[PBE0-D3(BJ)//ωB97X-D3(BJ)] the gas-phase dissociative ionization e⁻ + Ru(Me-amd)2 → Ru(Me-amd) + Me-amd⁺ (rearranged) + 2 e⁻, Me-amd: N,N'-dimethylacetamidinato (remark: not checked against measurements; a ground state's spin is unsure): thermochemical onset at 0 K = 12.64 eV
[B2GP-PLYP-D3(BJ)//ωB97X-D3(BJ)] the gas-phase dissociative ionization e⁻ + Zn(tBu)2 → Zn(tBu) + tBu⁺ + 2 e⁻ (remark: not checked against measurements): thermochemical onset at 0 K = 9.07 eV
[ωB97M-V//ωB97X-D3(BJ)] the gas-phase dissociative electron attachment e⁻ + ZnMe2(thf) → ZnMe(thf)⁻ (as loosely held pieces) + CH3, thf: tetrahydrofuran (remark: not checked against measurements): thermochemical onset at 0 K = 2.40 eV
[r2SCAN-D4//ωB97X-D3(BJ)] gas-phase dissociative ionization e⁻ + InMeF → InF⁺ + CH3 + 2 e⁻ (remark: not checked against measurements): thermochemical onset at 0 K = 10.38 eV
[CCSD(T)//ωB97X-D3(BJ)] the gas-phase ion-pair formation e⁻ + C2F5Br → CF2BrCF2⁺ + F⁻ + e⁻, parent molecule: bromopentafluoroethane (remark: not checked against measurements): thermochemical onset at 0 K = 10.75 eV
[CCSD(T)//ωB97X-D3(BJ)] gas-phase ion-pair formation e⁻ + Me2NNH2 → CH3N(CH2)NH2⁺ + H⁻ + e⁻, parent molecule: 1,1-dimethylhydrazine (remark: not checked against measurements): thermochemical onset at 0 K = 8.79 eV
[PBE0-D3(BJ)//ωB97X-D3(BJ)] Cl⁻ formation from gaseous MoClBr2 by electron-induced ion-pair dissociation, leaving MoBr2⁺ (remark: not checked against measurements): thermochemical onset at 0 K = 8.82 eV
[B2GP-PLYP-D3(BJ)//ωB97X-D3(BJ)] gas-phase ion-pair formation e⁻ + AlMe(NEtMe) → Al(NEtMe)⁺ + CH3⁻ + e⁻ (remark: not checked against measurements): thermochemical onset at 0 K = 9.39 eV
[B2GP-PLYP-D3(BJ)//ωB97X-D3(BJ)] gas-phase dissociative electron attachment e⁻ + ZnEt(NCO) → ZnEt⁻ + NCO (remark: not checked against measurements): thermochemical onset at 0 K = 3.94 eV
[PBE0-D3(BJ)//ωB97X-D3(BJ)] gas-phase ion-pair formation e⁻ + Ga(O)Me → GaMe⁺ + O⁻ + e⁻ (remark: not checked against measurements): thermochemical onset at 0 K = 10.61 eV
[B2GP-PLYP-D3(BJ)//ωB97X-D3(BJ)] I⁻ formation from gaseous GeCl3I by electron-induced ion-pair dissociation, leaving GeCl3⁺ (remark: not checked against measurements): thermochemical onset at 0 K = 8.11 eV
[PBE0-D3(BJ)//ωB97X-D3(BJ)] electron-induced dipolar dissociation of gaseous TaO2(OH) into TaO2⁺ and OH⁻ (remark: not checked against measurements): thermochemical onset at 0 K = 11.94 eV
[r2SCAN-D4//ωB97X-D3(BJ)] gas-phase ion-pair formation e⁻ + ZnEt(nPr) → ZnEt⁻ + nPr⁺ (rearranged) + e⁻ (remark: not checked against measurements): thermochemical onset at 0 K = 9.18 eV
[ωB97M-V//ωB97X-D3(BJ)] gas-phase dissociative ionization e⁻ + ZnMe(SiCl3) → ZnMe⁺ + SiCl3 + 2 e⁻ (remark: not checked against measurements): thermochemical onset at 0 K = 10.41 eV
[r2SCAN-D4//ωB97X-D3(BJ)] gas-phase dissociative electron attachment e⁻ + Ir(C5Me5)(cod) → Ir(cod)⁻ + C5Me5, cod: 1,5-cyclooctadiene (remark: not checked against measurements): thermochemical onset at 0 K = 4.23 eV
[ωB97M-V//ωB97X-D3(BJ)] gas-phase ion-pair formation e⁻ + W(CO)5(NCMe) → W(CO)4(NCMe)⁻ + CO⁺ + e⁻, NCMe: acetonitrile (remark: not checked against measurements): thermochemical onset at 0 K = 14.82 eV